Computed values

With RPBE, we obtain for a nanosheet of NbTiS$_{4}$ (using the NbWS$_{4}$ cell parameters) a net moment of 0.16 μB/atom. With r2SCAN+rVV10, we obtain for CdSn3Cu2O6 (P4mm) a net moment of 0.03 μB/atom.